Simulation summary

According to r²SCAN, P_Hf in monoclinic HfO2 (No. 14) (total spin moment of 0 μB in the +1 charge state and 1 μB in the 0 charge state, with a metastable structure in the +1 charge state) (remark: one charge is never the lowest (negative U); from an extrapolated curve; such values missed their lab check) has an E(q = 0, R_eq of q = +1) − E(q = 0, R_eq of q = 0) of 3.29 eV.